First-principles data

compound, symmetry, case, method, magnetic moment [μB/atom]
intermetallic CrAl4(110) surface, "I4/m, tetragonal", 9.1 Å film, r2SCAN+SOC, 0.50
Pr2Fe2O3Se2, "I4/mmm, tetragonal", -, DFT-r2SCAN, 1.33
intermetallic Rh3Ag4, "I4/mmm, tetragonal", -, DFT-r2SCAN, 0.09
intermetallic CrNi5, "P4/mmm, tetragonal", -, optB86b-vdW, 0.31